First-principles data

Within r2SCAN, monoclinic In₅N₂P₃ in #8 (-3% biaxial strain in the (11-20) plane) is found to have a volume per atom of 20.7 Å³ per atom.